Simulation summary

crystal  space group  system  method  remark  result
the W adatom on bcc W(110)  -  in a larger cell of 126 sites, ideal cut  RPBE  the same calculation in r2SCAN missed its lab check  migration barrier (along [001]) 0.89 eV; migration barrier (across [001]) 0.89 eV
hafnium dioxide  No. 29  Cu hopping between interstitial positions, path: the lowest for long-range travel along one line, charge +2  HSE  not checked against measurements  migration barrier 2.06 eV; migration volume (positive if pressure raises the barrier) 2.2 Å³
sapphire (aluminium oxide)  -  Ge hopping between interstitial positions, path: the lowest for long-range travel within one plane, charge 0  r²SCAN  not checked against measurements  migration barrier 2.02 eV; migration volume (positive if pressure raises the barrier) 5.8 Å³; slope of the migration barrier with tensile biaxial strain in the (001) plane -175 meV/%; slope of the migration barrier with tensile strain under uniaxial stress along [100] (minimum over orientations) -167 meV/%; slope of the migration barrier with tensile strain under uniaxial stress along [100] (maximum over orientations) 80 meV/%
adatom of copper on the C2/m-phase CuAl(001) surface terminated by both Al and Cu atoms  -  lowest-energy termination of the ideal cut, indices refer to the β = 125° cell  RPBE  the same calculation in r2SCAN missed its lab check on pure metals' adatoms  migration barrier (along [0-10]) 0.45 eV; activation energy of diffusion, formation plus migration (along [0-10], stoichiometric crystal at 300 °C) 1.28 eV; migration barrier counted from the lowest metastable state on its path (along [0-10]) 0.45 eV; migration barrier (across [0-10]) 0.84 eV; activation energy of diffusion, formation plus migration (across [0-10], stoichiometric crystal at 300 °C) 1.67 eV; migration barrier counted from the lowest metastable state on its path (across [0-10]) 0.84 eV
Al2Y  No. 227  vacant Al site (Va(Al))  RPBE  the same calculation in r2SCAN missed its lab check on diffusion in compounds  migration barrier 0.79 eV; activation energy of diffusion, formation plus migration (stoichiometric crystal at 300 °C) 2.32 eV
titanium carbosilicide  No. 194  Al hopping between interstitial positions  PBEsol on r2SCAN geometries  not checked against measurements; a lower, disordered structure isn't counted  migration barrier (within the (001) plane) 0.11 eV; upper bound on the migration barrier (in all three dimensions) 7.86 eV; solution energy at the highest saddle (against bulk Al) 1.64 eV
3C-gallium monophosphide  -  As hopping between interstitial positions, path: the lowest for long-range travel, charge -1  GGA-PBEsol  not checked against measurements  migration barrier 0.92 eV
w-aluminium nitride  -  Ca hopping between interstitial positions, path: the lowest for long-range travel within one plane, charge +2  HSE  not checked against measurements  migration barrier 0.76 eV; migration volume (positive if pressure raises the barrier) -1.0 Å³; slope of the migration barrier with tensile biaxial strain in the (001) plane 178 meV/%; slope of the migration barrier with tensile strain under uniaxial stress along [100] (minimum over orientations) 63 meV/%; slope of the migration barrier with tensile strain under uniaxial stress along [100] (maximum over orientations) 63 meV/%
wurtzite beryllium monoxide  No. 186  H hopping between interstitial positions, path: the lowest for long-range travel within one plane, charge -1  r²SCAN  not checked against measurements  migration barrier 1.38 eV; migration volume (positive if pressure raises the barrier) 3.7 Å³; slope of the migration barrier with tensile biaxial strain in the (001) plane -2 meV/%; slope of the migration barrier with tensile strain under uniaxial stress along [100] (minimum over orientations) -1 meV/%; slope of the migration barrier with tensile strain under uniaxial stress along [100] (maximum over orientations) 0 meV/%
diamond-cubic germanium  -  F hopping between interstitial positions, path: the lowest for long-range travel, charge -1  r²SCAN  -  migration barrier 0.66 eV
diffusion of the Al self-interstitial in bulk CsCl-type RuAl  -  -  GGA-PBEsol  not checked against measurements; the defect's lowest form includes an antisite, and might come apart; a path might leave an antisite behind  migration barrier 0.33 eV
diffusion of the Ti self-interstitial along the (131) twin boundary in C54 TiSi2  -  taking a as the shortest and c as the longest cell axis  RPBE  not checked against measurements; a path might leave an antisite behind; may depend on the cell's width  migration barrier (in the plane, perpendicular to [10-1]) 1.87 eV; migration barrier in the easiest direction minus the bulk's 0.60 eV; migration barrier in the easiest direction minus the bulk's, plus the segregation energy -0.50 eV